According to LDA, P_N in Nb₈CN₄ (P4/mmm) (25% P substitution) has a N(E) within ~0.4 eV of E_F of 0.665 states/eV per atom.

According to MS0, Rh6Al6SiGe2 (R-3) (remark: doubtful: it includes the strain energy of another functional's geometry) has a ΔE_f of -0.8 eV per atom.

According to PBEsol, Ti₂Zr₂Si₃GeTe₄ (Fmm2) has a ΔE_f of -0.8 eV per atom.

At the PBEsol level, Se_S (4-fold site) in lacunar spinel AlV₄S₈ (F4̄3m) (1 out of 16) shows an energy of substitution of 0.4 eV.

According to PBEsol, the (112̄0) facet of Li₂KAsBr₆ (R3̄) (d_slab = 13.4 Å) has an electron affinity χ of 4.0 eV.

At the r2SCAN+rVV10 level, Seᵢ× in MnY₂Se₄ (Fd3̄m) (28 atoms/cell) shows a theoretical largest eigenvalue gap in the neighborhood of the Fermi level of 0.946 eV and a theoretical highest occupied to lowest unoccupied eigenvalue gap of 0.946 eV.

According to HSE06, the (100) facet of Zn₃Cd₂S₄Se (Imm2) (d_slab = 5.9 Å) has an average nearest-neighbor distance ⟨d_NN⟩ of 2.367 Å, a z_max − z_min of the slab's atomic positions of 4.525 Å and a shortest nearest-neighbor distance of 2.295 Å.

According to HSE12, the (110) facet of D03 WTa₃ (d_slab = 9.2 Å) (remark: doubtful: it includes the strain energy of another functional's geometry) has a surface energy γ of 2.9 J/m2.